First-principles data

PBE run on IrPt3Si4 (space group Pm) finished: formation energy from the elements = -0.68 eV atom⁻¹
WC run on orthorhombic GeSi2C2Sn (space group Imm2) (remark: doubtful: it includes the strain energy of another functional's geometry) finished: formation energy from the elements = 0.19 eV atom⁻¹